Simulation summary

r2SCAN meta-GGA predicts that ZrO2, tetragonal, S.G. P42/nmc, cation sites 6.25% Al and 6.25% Ta (lattice-matched to the polar phase's (001) plane under -2% biaxial strain, own minimum-energy orientation, cation disorder from a single Zr28Al2Ta2O64 SQS) (remark: not checked against measurements; the tetragonal cell is distorted, and is tetragonal only on average) has a calculated electronic band gap (counting any defect levels) of 4.24 eV.

HSE06 hybrid DFT predicts that tetragonal (P42/nmc) HfO2 with Nb on 6.25% of the cation sites and N on 3.12% of the anion sites (stress-free, one quasi-random Hf30Nb2O62N2 cell) (remark: not checked against measurements; the tetragonal cell is distorted, and is tetragonal only on average) has a calculated electronic band gap (counting any defect levels) of 4.94 eV.

HSE06 on r²SCAN+rVV10 geometries predicts that layered hexagonal ZnO doped with 16.7 cat% Mg, held flat (unstressed, disorder represented by a single Zn40Mg8O48 quasirandom cell) (remark: this method missed its lab check) has a calculated electronic band gap (counting any defect levels) of 2.93 eV.

HSE06 on r²SCAN+rVV10 geometries gives polar orthorhombic (Pca21) Hf0.5Zr0.5O2 with Al on 3.12% of the cation sites, Y on 3.12% of the cation sites and compensating vacancies on 1.56% of the O sites (stress-free, one quasi-random Hf15Zr15AlYO63 cell, uniform polarization reversal through the tetragonal structure) a calculated electronic band gap (at the transition state) of 5.54 eV.

HSE06 on r²SCAN+rVV10 geometries predicts that AlN (wurtzite), Mg content 4.17% and Ta content 2.08% of cation sites (stress-free, single Al45Mg2TaN48 special quasirandom structure, collective polarization reversal through the hexagonal-BN-like intermediate) has a calculated electronic band gap (at the transition state) of 3.29 eV.

HSE06 hybrid DFT predicts that monoclinic (P21/c) HfO2 with uncompensated vacancies on 6.25% of the O sites (stress-free, Hf32O60 cell) (remark: not checked against measurements) has a calculated electronic band gap (counting any defect levels) of 1.58 eV.

DFT (PBEsol) predicts that monoclinic HfO2, space group P21/c, doped with yttrium (18.8% of cation sites) and containing 4.69% compensating oxygen vacancies (unstressed, disorder represented by a single Hf26Y6O61 quasirandom cell) (remark: not checked against measurements) has a calculated electronic band gap (counting any defect levels) of 3.78 eV.

HSE06 on r²SCAN+rVV10 geometries gives Ge-substituted Pca2₁ ZrO2, 6.25% of cation sites (unstressed, disorder represented by a single Zr30Ge2O64 quasirandom cell) (remark: not checked against measurements) a calculated electronic band gap (counting any defect levels) of 5.44 eV.

HSE06 on r²SCAN+rVV10 geometries predicts that Ti-substituted Pca2₁ Hf0.5Zr0.5O2, 6.25% of cation sites ((111) film with εxx = εyy = +1% in the film plane, one Hf15Zr15Ti2O64 SQS supercell, homogeneous reversal via space group Pbcm, O atoms traversing the cation planes) has a calculated electronic band gap (at the transition state) of 4.67 eV.

HSE06 on r²SCAN+rVV10 geometries predicts that V-doped polar orthorhombic (Pca2_1) HfO2 with V on 12.5% of the cation sites and compensating vacancies on 3.12% of the cation sites (stress-free, single Hf27V4O64 special quasirandom structure, lowest-barrier path found without constraints for polarization reversal in 32 formula units) has a calculated electronic band gap (at the transition state) of 3.11 eV.

r²SCAN+rVV10 gives Hf-doped zinc-blende GaN (18.8% of cation sites) with 6.25% compensating cation vacancies (unstressed, disorder represented by a single Ga36Hf9N48 quasirandom cell) (remark: the same calculation in HSE06 missed its lab check) a calculated electronic band gap (counting any defect levels) of 1.43 eV.

r²SCAN+rVV10 predicts that Tm-doped polar orthorhombic Hf0.5Zr0.5O2 (Pca2₁) with Tm on 18.8% of cation sites and charge-compensating vacancies on 4.69% of O sites (unstressed, disorder represented by a single Hf13Zr13Tm6O61 quasirandom cell) (remark: not checked against measurements; the polar phase is strongly distorted; 4f levels left out) has a calculated electronic band gap (counting any defect levels) of 3.82 eV.

HSE06 on r²SCAN+rVV10 geometries gives ML MoSe2 atop polar ML CuBiP2Se6 (2x2 on 1x1, misfit strain in the polar layer, its P away from MoSe2, Cu-free side at the interface) (remark: not checked against measurements) a calculated electronic band gap of 1.57 eV.

G0W0@r²SCAN on r²SCAN+rVV10 geometries predicts that polar orthorhombic (Pca21) ZrO2 (film orientation (001), biaxial strain ε = 0%) (remark: not checked against measurements) has a calculated electronic band gap of 5.76 eV.

HSE06 on r²SCAN+rVV10 geometries gives wurtzite Al0.67Sc0.33N with In on 16.7% of the cation sites (stress-free, one quasi-random Al24Sc16In8N48 cell, lowest unconstrained path found for polarization reversal in 48 formula units) a calculated electronic band gap (at the transition state) of 3.40 eV.

DFT-LDA predicts that layered hexagonal AlN doped with 25 cat% Sc, held flat (unstressed, disorder represented by a single Al36Sc12N48 quasirandom cell) (remark: the same calculation in HSE06 missed its lab check) has a calculated electronic band gap (counting any defect levels) of 1.76 eV.

DD-PBE0 on r²SCAN+rVV10 geometries predicts that rutile TiO2 with 2 Si for Ti in 8 formula units (one quasi-random cell, stress-free, space group Cm) (remark: not checked against measurements) has a calculated electronic band gap of 3.31 eV.

HSE06 hybrid DFT predicts that wurtzite-structure ZnO with 33.3% of its cation sites occupied by Be (unstressed, disorder represented by a single Zn32Be16O48 quasirandom cell) (remark: this method missed its lab check) has a calculated electronic band gap (counting any defect levels) of 3.65 eV.

DFT-LDA gives Ce-substituted Pca2₁ HfO2, 6.25% of cation sites (lattice-matched to the polar phase's (111) plane under +1% biaxial strain, own minimum-energy orientation, cation disorder from a single Hf30Ce2O64 SQS) (remark: not checked against measurements) a calculated electronic band gap (counting any defect levels) of 2.11 eV.

r2SCAN meta-GGA predicts that Y-doped polar orthorhombic ZrO2 (Pca2₁) with Y on 6.25% of cation sites and charge-compensating vacancies on 1.56% of O sites (lattice-matched to the polar phase's (111) plane under +1% biaxial strain, own minimum-energy orientation, cation disorder from a single Zr30Y2O63 SQS) (remark: not checked against measurements) has a calculated electronic band gap (counting any defect levels) of 3.83 eV.

r²SCAN+rVV10 predicts that monoclinic ZrO2, space group P21/c, doped with calcium (3.12% of cation sites) and containing 1.56% compensating oxygen vacancies (lattice-matched to the polar phase's (111) plane under +2% biaxial strain, own minimum-energy orientation, cation disorder from a single Zr31CaO63 SQS) (remark: not checked against measurements) has a calculated electronic band gap (counting any defect levels) of 3.97 eV.

HSE06 hybrid DFT gives t-HfO2:Co (P42/nmc) with 6.25% Co on the cation sublattice and 3.12% charge-compensating V_O on the O sublattice (unstressed, disorder represented by a single Hf30Co2O62 quasirandom cell) (remark: not checked against measurements; the tetragonal cell is distorted, and is tetragonal only on average) a calculated electronic band gap (counting any defect levels) of 4.89 eV.

HSE06 on r²SCAN+rVV10 geometries predicts that vanadium and nitrogen co-doped monoclinic HfO2 (P21/c) with cation-site and anion-site dopant fractions of 12.5% and 6.25% respectively (unstressed, disorder represented by a single Hf28V4O60N4 quasirandom cell) (remark: not checked against measurements) has a calculated electronic band gap (counting any defect levels) of 3.41 eV.

HSE06 hybrid DFT predicts that monoclinic (P21/c) Hf0.5Zr0.5O2 with Ge on 3.12% of the cation sites and uncompensated vacancies on 1.56% of the O sites (stress-free, one quasi-random Zr16Hf15GeO63 cell) (remark: not checked against measurements) has a calculated electronic band gap (counting any defect levels) of 3.67 eV.

HSE06 on r²SCAN+rVV10 geometries predicts that a 3-monolayer-thick InSe film stacked AbbA/BccB/CaaC from bottom to top (stacking sequence read from the bottom up, capital letters denote anions) (remark: not checked against measurements) has a calculated electronic band gap of 1.63 eV.

HSE06 on r²SCAN+rVV10 geometries gives Sn-doped antipolar orthorhombic Pbca ZrO2 with 12.5% of the cation sites occupied by Sn (unstressed, disorder represented by a single Zr28Sn4O64 quasirandom cell) (remark: not checked against measurements) a calculated electronic band gap (counting any defect levels) of 5.28 eV.

HSE06 on r²SCAN+rVV10 geometries gives Bi-doped antipolar orthorhombic Pbca ZrO2 with 18.8% Bi on the cation sites and 4.69% charge-compensating O vacancies on the O sites (unstressed, disorder represented by a single Zr26Bi6O61 quasirandom cell) (remark: not checked against measurements) a calculated electronic band gap (counting any defect levels) of 3.34 eV.

r²SCAN+rVV10 gives antipolar orthorhombic (Pbca) Hf0.5Zr0.5O2 with La on 6.25% of the cation sites, Ti on 3.12% of the cation sites and compensating vacancies on 1.56% of the O sites (stress-free, one quasi-random Zr15Hf14La2TiO63 cell) (remark: not checked against measurements) a calculated electronic band gap (counting any defect levels) of 3.46 eV.

r2SCAN meta-GGA gives antipolar orthorhombic Pbca HfO2 (-3% biaxial strain relative to the polar phase's (101) plane, lowest-energy orientation for this phase) (remark: not checked against measurements) a calculated electronic band gap of 4.88 eV.

HSE06 hybrid DFT gives wurtzite GaN with Lu on 8.33% of the cation sites (stress-free, one quasi-random Ga44Lu4N48 cell) (remark: this method missed its lab check) a calculated electronic band gap (counting any defect levels) of 3.21 eV.

DFT-LDA gives polar orthorhombic (Pca21) HfO2 with uncompensated vacancies on 1.56% of the O sites ((001) film at +2% biaxial strain, Hf32O63 cell) (remark: not checked against measurements) a calculated electronic band gap (counting any defect levels) of 1.59 eV.

HSE06 on r²SCAN+rVV10 geometries predicts that antipolar orthorhombic HfO2 (Pbca) with 12.5 cat.% Y, 6.25 cat.% Si and charge-compensating oxygen vacancies (3.12% of O sites) (unstressed, disorder represented by a single Hf26Y4Si2O62 quasirandom cell) (remark: not checked against measurements) has a calculated electronic band gap (counting any defect levels) of 5.60 eV.